{"formula": "wurtzite Al0.75Sc0.25N with B on 8.33% of the cation sites", "case": "stress-free, one quasi-random Al32Sc12B4N48 cell", "xc": "r2SCAN+rVV10", "remark": "this method missed its lab check", "thickness-mode electromechanical coupling coefficient kt² [%]": 16.1}